Calculated properties

According to mBJ, SrAl₂HfO₆ [I-42m, tetragonal] has an average electron effective mass of 1.13 m0. At the GFN1-xTB (tight binding) level, Si3C2Ge [Cmc21] (remark: doubtful: it relaxed to a cell whose proportions differ from the given one's by over 8%; without LO-TO splitting) shows a highest optical phonon frequency at Γ of 745 1/cm. At the PBEsol level, SrAgNiAs₂ [I-4m2, tetragonal] (+2% (001) biaxial strain, out-of-plane dimension fixed) (remark: without LO-TO splitting) shows a highest optical phonon frequency at Γ of 208 1/cm. At the PBEsol level, TiSiO₄ [Cmmm, orthorhombic] (remark: doubtful) shows an ε(0) of 103.2. In experiments on Ti0.5Si0.5O2 (alloy), the static permittivity is 23 (sol-gel film calcined at 600 C, 0.5 kHz to 13 MHz, approximate). According to rev-vdW-DF2, MoSn₂S₃Se₃ [Cm, monoclinic] has a ΔEf of -0.42 eV/atom. According to r2SCAN, ZrMoC₂ [P4/mmm, tetragonal] has a unit cell dimension a of 3.212 Å, a c-axis length of 4.491 Å, a density of 7.572 g cm⁻³, a mean nearest-neighbour distance of 2.245 Å, a minimum first-shell distance around C of 2.245 Å and a distance from C to its farthest first-shell neighbor of 2.271 Å. At the PBEsol level, TaAl [P4/mmm, tetragonal] (uniaxially strained by +2% along [001]) shows a strain averaged over the two transverse directions of -0.511 %. At the PBE+D3(BJ) level, W2Se3Te [P21/m] shows an average electron effective mass of 0.56 m0.